compound, space group, system, theory, remark, principal ⁴⁷Ti hyperfine value (smallest in size) [MHz], principal ⁴⁷Ti hyperfine value (middle in size) [MHz], principal ⁴⁷Ti hyperfine value (largest in size) [MHz], core-polarization part of the isotropic ⁴⁷Ti hyperfine coupling [MHz]
rutile TiO2, P42/mnm, "F on O's site, charge 0, spin 1/2, about Cs symmetry, nucleus: Ti with 6 O at 1.92 to 2.00 Å, 3.5 Å from the atom with the most spin", HSE06, "hardly checked against measurements for such a metal; much of the isotropic part may be the PAW potential's error; the orbital term is left out, and may be large", -2.94, -3.18, -4.63, 1.27